Calculated properties

When Ag2InSnSb2 (R3m) is calculated with PET-OMat-S (machine-learned potential), the lowest zone-centre optic mode frequency (negative when imaginary) is 25.94 1/cm. We ran DFT (r2SCAN) on K5AuO2Te (P4/mmm) and found that its lowest zone-centre optic mode frequency (negative when imaginary) is 60.63 1/cm.